DFT results

Task: estimate the DFT (PBEsol) result for SrPbBa2Ti4O12 (space group I4/mmm) (remark: doubtful).
Answer: harmonic mean of the directional hole effective masses 1.284 m₀

Q: What does PBE+D3(BJ) give for beta-gallium monosulfide?
A: The harmonic mean of the directional hole effective masses is 0.389 m₀.